| formula | space group | case | theory | result |
|---|---|---|---|---|
| Rb2LiTiCl6 | P-3m1 | - | PBEsol+DMFT | largest persistent d-electron local moment in the paramagnet 0.993 μ_B; max. instantaneous d moment 1.391 μ_B |
| Pb3SnO | Pm-3m | - | r²SCAN+rVV10 | D(E) averaged from about 0.4 eV below to about 0.4 eV above E$_{F}$ 0.267 states/eV per atom |
| MgPd$_{5}$ | R32 | Au incorporated on the Pd sublattice (next to 2 Mg and 10 Pd), site fraction 1/20 | r2SCAN | a-axis lattice constant 4.817 Å; c-axis length 13.68 Å; avg. dopant–NN distance (12 neighbors) 2.800 Å; atomic volume change ΔΩ/Ω$_{0}$ 0.717 % |
| Sc4RuZnGa2 | R-3m | - | optB88-vdW | D(E) averaged from about 0.4 eV below to about 0.4 eV above E$_{F}$ 0.503 states/eV per atom |